First-principles data

Task: estimate the r2SCAN+rVV10 with HSE06 band edges result for the cubic Ir(110)/columbite CaNb2O6(100) contact (remark: this method failed a lab check: a barrier's change between two metals on one substrate).
Answer: electron barrier height 1.44 eV and hole barrier height 3.85 eV

Q: What does r²SCAN give for the Rh2Ge–BAs(001) interface?
A: The interface energy per unit area is 0.753 J m-2.

Q: What does r2SCAN+rVV10 give for rhombohedral IrF3(01-12) with a CsCl-type HoHg(110) overlayer?
A: The d_min (film–substrate) is 2.16 Å and the interfacial dipole is -3.26 eV.

Q: What does r2SCAN+rVV10 give for a Pd(111) coating on baddeleyite-type HfO2(111) (remark: this method failed a lab check: a work of adhesion's change between two substrates)?
A: The work of separation W_sep is 1.28 J m-2, the adhesion work (no more than twice the surface energy of the metal) is 1.28 J m-2 and the wetting angle θ is 109 °.

Q: What does r2SCAN+rVV10 give for C2/c Nb2O5(100) on I4/mmm Ba2ZrO4(110)?
A: The work of separation W_sep is 1.43 J m-2, the d_min (film–substrate) is 1.95 Å and the interfacial dipole is 2.00 eV.

Q: What does r2SCAN+rVV10 give for MoS2 on Mo0.5W0.5Se2?
A: The binding energy between the layers is 17.6 meV Å⁻², the d_int is 3.47 Å and the interfacial dipole is 0.0432 eV.

Q: What does r2SCAN+rVV10 give for 4H SiC(0001)A on Pnnm InS(101)?
A: The work of separation W_sep is 2.77 J m-2, the d_min (film–substrate) is 2.15 Å and the interfacial dipole is -0.370 eV.

Q: What does r2SCAN+rVV10 give for cubic CeO2(110) with a tetragonal AlInP2(100) [zincblende (110)] overlayer?
A: The work of separation W_sep is 1.93 J m-2, the d_min (film–substrate) is 1.78 Å and the interfacial dipole is 2.29 eV.

Task: estimate the r2SCAN+rVV10 with HSE06 band edges result for Pm-3m BaZrO3(110) on F-43m ZnS(110).
Answer: VBO (BaZrO3 − ZnS) -1.82 eV and CBO (BaZrO3 − ZnS) -0.546 eV

Q: What does r²SCAN give for the Mg–Si(001) interface?
A: The interface energy per unit area is 0.758 J m-2.

Task: estimate the r²SCAN result for the (01-12) MgNi16Y2 surface (R3m, rhombohedral).
Answer: surface energy 2.01 J m-2

Q: What does r2SCAN+rVV10 with HSE06 band edges give for I4/mcm CuAl2(110) on P212121 BaGeO3(001) (remark: this method failed a lab check: a barrier's change between two metals on one substrate)?
A: The electron barrier height is 0.577 eV and the hole barrier height is 4.93 eV.